DFT results

Crystal	Space group	Method	Result
tetragonal AuRbZn	P4/nmm	GGA-PBEsol	ρph(300 K) along the most conductive axis 14.46 μΩ·cm; ratio of the largest to the smallest principal resistivity 11.04; resistivity of a square wire of width 8 nm at room temperature 29.0 μΩ·cm
monoclinic H3KSn	Cm	HSE06 hybrid DFT	calculated lowest direct bandgap 3.39 eV
rhombohedral La2Th2Yb	R-3m	phonons alone in PBEsol, at 300 K	300 K mean free path of conduction electrons 3.5 nm
tetragonal Au2CsZn2	I4/mmm	r2SCAN+rVV10, from the Fermi surface	⟨ħω_p⟩ 4.82 eV